crystal & space group & case & theory & remark & result \\
\hline
Ge1 Ni1 Rh2 & Fm-3m & (110) surface plane, 6.2 Å film & r2SCAN meta-GGA & - & average DOS within approximately ±0.2 eV of the Fermi level 0.596 states/eV per atom; spin polarization P close to the Fermi level -44.19 %; largest on-site spin moment 1.096 Bohr magnetons \\
Pt1 Sb1 Sr1 & P-6m2 & - & MS-B86bl & - & average DOS within approximately ±0.2 eV of the Fermi level 0.481 states/eV per atom; Fermi velocity averaged over the Fermi surface 6.322 10⁵ m/s \\
Y2ScGa6 & P6/mmm & - & HISS & - & average DOS within approximately ±0.2 eV of the Fermi level 0.352 states/eV per atom \\
Hf2 S1 & P6$_{3}$/mmc & (11-20) surface plane, 8.4 Å film & BEEF-vdW & - & average DOS within approximately ±0.2 eV of the Fermi level 0.666 states/eV per atom \\
In4 Sb1 Se3 & I4/mmm & (100) surface plane, 5.9 Å film & HSE06 hybrid DFT & - & average DOS within approximately ±0.2 eV of the Fermi level 0.226 states/eV per atom \\
Ca1 Ga3 Ir1 & I4mm & (100) surface plane, 6.3 Å film & r²SCAN+SOC & - & average DOS within approximately ±0.2 eV of the Fermi level 0.492 states/eV per atom \\
Pt5 Rh1 & P4/mmm & - & r²SCAN+SOC & - & average DOS within approximately ±0.2 eV of the Fermi level 1.626 states/eV per atom \\
Cu1 Ta1 Ti1 & P4/nmm & (100) surface plane, 4.8 Å film & optB88-vdW & - & average DOS within approximately ±0.2 eV of the Fermi level 0.958 states/eV per atom \\
Ca1 N3 Ti2 & Immm & (010) surface plane, 10.3 Å film & DFT-LDA & - & average DOS within approximately ±0.2 eV of the Fermi level 0.354 states/eV per atom \\
Fe2 Ni1 Se4 & C2/m & (001) surface plane, 5.2 Å film & r2SCAN meta-GGA & doubtful & average DOS within approximately ±0.2 eV of the Fermi level 0.826 states/eV per atom; spin polarization P close to the Fermi level 3.56 %; largest on-site spin moment 2.064 Bohr magnetons \\
Fe3 N2 & Pnma & (001) surface plane, 11.0 Å film & GGA-PBEsol & - & average DOS within approximately ±0.2 eV of the Fermi level 0.734 states/eV per atom; spin polarization P close to the Fermi level -32.54 %; largest on-site spin moment 2.024 Bohr magnetons \\
C1 Ni3 & P6$_{3}$22 & (11-20) surface plane, 6.8 Å film & HISS & - & average DOS within approximately ±0.2 eV of the Fermi level 0.324 states/eV per atom \\
YSn3 & - & (111) film, about 11 Å thick, with Pb for the outermost Sn & r2SCAN meta-GGA & doubtful & average DOS within approximately ±0.2 eV of the Fermi level 0.544 states/eV per atom \\
Ni3 Pt1 & C2/m & - & r2SCAN meta-GGA & - & average DOS within approximately ±0.2 eV of the Fermi level 0.890 states/eV per atom; Fermi velocity averaged over the Fermi surface 3.420 10⁵ m/s; spin polarization P close to the Fermi level -64.13 %; largest on-site spin moment 0.826 Bohr magnetons \\
La2 Mg5 Y1 & I4/mmm & (110) surface plane, 7.7 Å film & HSE06 hybrid DFT & - & average DOS within approximately ±0.2 eV of the Fermi level 0.921 states/eV per atom \\
Mg2 Pd1 Sc1 & F-43m & (110) surface plane, 4.7 Å film & v2-sregTM & - & average DOS within approximately ±0.2 eV of the Fermi level 1.098 states/eV per atom \\